{"compound": "hydroxylated hexagonal La₂O₃(0001) (10.0 OH/nm²)", "system": "surface O atom (bonded to H and 2 La, and to Zr of the adsorbate; level with the adsorbate-free surface's top heavy atom) beside the adsorbed product of the step O-H* + O-Zr(NMe2)3* → (O)2Zr(NMe2)2* + HNMe2 (earlier: Zr(NMe2)4 binds at O-H and loses NMe2 as HNMe2), at a coverage of 0.83/nm²", "method": "r2SCAN ΔSCF on r2SCAN+rVV10 geometries", "remark": "its lab check passed, but had no case like this; one of several forms of this termination; the surface is metastable, as it has a lower form; the substrate's O line converged slowly; the product may have lower forms; a little less sure, as it converged slowly", "core-level O 1s binding-energy shift (relative to the substrate's own line) [eV]": 2.69, "final-state (screening) part of the O 1s shift (relative to the substrate's own line) [eV]": 1.30}
{"compound": "amorphous indium gallium zinc oxide with an atomic ratio of In:Ga:Zn = 2:1:3", "system": "O atom (neighbours Zn at 1.94 Å (which has 5 O), In at 1.98 Å (6 O), In at 2.03 Å (6 O); 2.8 Å from the defect) at interstitial H (charge -1; as H on metal; nearest metals Ga at 1.6 Å, Zn at 1.9 Å, Zn at 3.1 Å, In at 3.2 Å and In at 3.3 Å)", "method": "HSE06 ΔSCF on r2SCAN geometries", "remark": "not checked against measurements; a learned potential made the glass; usually not the lowest form at this charge; includes a lasting rearrangement of the glass; without the cell's charged background, about 0.2 eV higher per unit of positive charge", "core-level O 1s binding-energy shift (relative to its element's mean in the defect-free film) [eV]": -0.71}
{"compound": "amorphous Al₂O₃ with 7.2 OH groups/nm²", "system": "O atom (in a molecule with no bond to the surface; bonded to C; one of 3 alike) of intact adsorbed tricarbonyl(2,3-dimethylbutadiene)ruthenium, at a coverage of 0.90/nm²", "method": "PBEsol ΔSCF on r2SCAN+rVV10 geometries", "remark": "not checked against measurements; one small patch, and a learned potential made the glass; the surface is metastable, as it has a lower form", "core-level O 1s binding-energy shift (relative to O bonded to C in gaseous Ru(dmbd)(CO)3) [eV]": -0.22}
{"compound": "(101)-oriented α-cristobalite SiO₂ with a single-silanol surface concentration of 4.9 × 10¹⁴ cm⁻²", "system": "O atom (in C2H5Cl2HfO2; bonded to C and Hf; accepting an H bond from O) of the adsorbed product of the step O-HfCl3* + glycol → O-HfCl2(OCH2CH2OH)* + HCl (earlier: HfCl4 binds at O-H and loses Cl as HCl), at a coverage of 0.61/nm²", "method": "PBEsol ΔSCF on r2SCAN+rVV10 geometries", "remark": "not checked against measurements; the product may have lower forms", "core-level O 1s binding-energy shift (relative to O bonded to H and C in gaseous glycol, a mean over 2 such atoms) [eV]": -1.39}
{"compound": "amorphous indium gallium zinc oxide with an atomic ratio of In:Ga:Zn = 1:4:1", "system": "O atom (neighbours Zn at 1.89 Å (which has 4 O), In at 2.01 Å (5 O), In at 2.12 Å (6 O)), quenched sample no. 5, free of defects", "method": "LAK ΔSCF on r2SCAN geometries", "remark": "not checked against measurements; a learned potential made the glass", "core-level O 1s binding-energy shift (relative to its element's mean in the defect-free film) [eV]": -0.53}
{"compound": "amorphous Ga-Zn oxide (Ga:Zn = 1:5)", "system": "O atom (neighbours Zn at 1.95 Å (which has 4 O), Zn at 1.96 Å (4 O), Zn at 2.00 Å (4 O), Ga at 2.11 Å (5 O)), defect-free, quenched sample 3", "method": "LAK ΔSCF on r2SCAN geometries", "remark": "not checked against measurements; a learned potential made the glass", "core-level O 1s binding-energy shift (relative to its element's mean in the defect-free film) [eV]": 0.15}
{"compound": "Al₂SiO₅ layer on the (0001) surface of GaN", "system": "O atom (bonded to 1 Si at 1.56 Å and 1 Al at 1.73 Å with an angle of 163°; 3.3 Å from the defect's centre; 2.7 Å into the amorphous Al2SiO5 from the interface at the Ga face (0001) of GaN) at a Ga dangling bond (backed by three N) with added F (charge 0; 0.2 Å into the GaN from the interface at the Ga face (0001) of GaN) in a stack", "method": "HSE06 ΔSCF", "remark": "atoms' shifts narrowly missed their lab check; one small model of the interface", "core-level O 1s binding-energy shift (relative to the same atom without the defect) [eV]": -0.23}
{"compound": "a-Hf₀.₅Zr₀.₅O₂/a-SiO₂ stack", "system": "O atom (bonded to 1 H at 0.97 Å and 3 Zr at 2.23 to 2.36 Å; bonded to the added H; 5.4 Å into the amorphous Hf0.5Zr0.5O2 from the interface) at interstitial H (charge +2; spin moment 1 μB; 5.0 Å into the amorphous Hf0.5Zr0.5O2 from the interface) in a stack", "method": "HSE06 ΔSCF", "remark": "atoms' shifts narrowly missed their lab check; one small model of the interface; the mean of any spin-split line", "core-level O 1s binding-energy shift (relative to the same atom without the defect) [eV]": 2.56}
{"compound": "a-In-Ga-O (cation ratio In:Ga = 1:2)", "system": "O atom (neighbours Ga at 1.87 Å (which has 4 O), In at 2.11 Å (5 O), In at 2.19 Å (6 O); 2.53 Å from the defect) at an O vacancy (charge +2; the missing O was bonded to 3 Ga; nearest metals Ga at 1.9 Å, Ga at 2.2 Å, Ga at 2.6 Å, In at 2.8 Å and Ga at 3.1 Å)", "method": "r2SCAN ΔSCF", "remark": "not checked against measurements; a learned potential made the glass; includes a lasting rearrangement of the glass; without the cell's charged background, about 0.2 eV higher per unit of positive charge", "core-level O 1s binding-energy shift (relative to its element's mean in the defect-free film) [eV]": 0.30}
{"compound": "F-terminated monoclinic HfO₂(001) (7.6 bridging F/nm²)", "system": "O atom (in C2H5O; bonded to C, and to Hf of the surface) of reacted Si(OEt)4 (split into C6H15O3Si (on Hf and O) and C2H5O (on Hf)), at a coverage of 0.95/nm²", "method": "HSE06 ΔSCF on r2SCAN+rVV10 geometries", "remark": "not checked against measurements; one of several forms of this termination; the surface is metastable, as it has a lower form; other products may be lower", "core-level O 1s binding-energy shift (relative to O bonded to C and Si in gaseous Si(OEt)4) [eV]": -1.13}
{"compound": "cubic Y₂O₃", "system": "zirconium-zirconium pair (Zr_Y–Zr_Y), charge 0, on the Y site with 6 O at 2.25 to 2.33 Å, atom: O with 2 Zr at 2.15 Å and 2 Y at 2.26 to 2.33 Å, 2.2 Å from the defect", "method": "PBEsol ΔSCF on r2SCAN geometries", "remark": "such values missed their lab check", "core-level O 1s binding-energy shift (relative to the perfect crystal) [eV]": 0.42}
{"compound": "chlorine-passivated Si₀.₅Ge₀.₅(100)-2×1 surface (one Cl on each dimer atom)", "system": "O atom (in OH; bonded to H, and to 2 Si of the surface) of reacted H2O2 (split into 2 × OH (on Si)), at a coverage of 0.82/nm²", "method": "PBEsol ΔSCF on r2SCAN+rVV10 geometries", "remark": "not checked against measurements; one random arrangement of the alloy; other products may be lower", "core-level O 1s binding-energy shift (relative to O bonded to H and O in gaseous H2O2) [eV]": -2.60}